Simulation summary

The band of the Si-O stretch of OH bonded to Si (mixed with the bend of OH bonded to Si; motion of the slab's own bonds; 8 modes per cell) at the reacting site before the step O-H* + HfCl4 → O-HfCl3* + HCl on Q³ α-cristobalite SiO<sub>2</sub>(101) surface (4.9 SiOH nm⁻²) (cell area 1.6 nm²) was studied in DFT (PBEsol) (remark: not checked against measurements), where its infrared intensity (per cell, field normal to the surface) equals 510 km/mol. The band of the rock of CH3 bonded to Si (mixed with the wag of SiH2 bonded to C and Ge; 2 modes per cell) at the reacting site after the step SiH3CH3(g) → SiH2CH3* + H* (at two bonded surface atoms (bare Ge and bare Ge)) on otherwise H-covered Si(110) (1.3 nm² cell) was studied in DFT (PBEsol) (remark: not checked against measurements; the product may have lower forms; rough, from few k-points), where its infrared intensity (per cell, summed over both in-plane directions) equals 160 km/mol. Within DFT (PBEsol), the band of the wag of NH2 bonded to two Si (one mode per cell) at the reacting site after the step N-MoF5* + N2H4 → N-MoF4(NHNH2)* + HF (earlier: MoF6 binds at N-H and loses F as HF; one surface proton had also moved) on NH<sub>2</sub>/NH-terminated β-Si<sub>3</sub>N<sub>4</sub>(0001) (6.0 NH<sub>2</sub> nm⁻², 6.0 NH nm⁻²) (cell area 1.5 nm²) (remark: not checked against measurements; the product may have lower forms) is found to have an infrared intensity (per cell, field normal to the surface) of 15 km/mol.